Calculated properties

## CuMg2F6 (P4_2/mnm, No. 136)
r2SCAN results
volume: 11 Å³/atom